Simulation summary

- C11b MoSi2 (103)[010] symmetric tilt grain boundary containing interstitial H, one solute per 0.99 nm² of boundary area: DFT-r2SCAN (remark: not checked against measurements) ground-state-site segregation energy from an interstitial site in bulk MoSi2 (negative if energetically favourable) 0.05 eV
- B_i at the tetragonal MoSi2(110)/Ta-terminated WC-type TaN(0001) coincidence-lattice interface, area per solute 0.71 nm², supercell with 4:9 surface cells, rotation angle 0.1°, in-plane strains in TaN of 2.8% and 2.5%: RPBE (remark: not checked against measurements; an idealized interface, with no sites tried inside the TaN) ground-state-site segregation energy from an interstitial site in bulk MoSi2 (negative if energetically favourable) -1.77 eV